amorphous form of InGaZnO$_{4}$, Zn atom (bonded to 4 O; 3.99 Å from the defect) at an O vacancy (charge +2; the missing O was bonded to 1 Ga and 2 Zn; nearest metals Zn at 2.0 Å, Zn at 2.0 Å, Ga at 2.6 Å, Ga at 2.9 Å and In at 3.7 Å) / HSE06 on r²SCAN geometries (remark: such values missed their lab check; a learned potential made the glass; includes a lasting rearrangement of the glass) / QCC C_Q for Zn-67: -17.4 MHz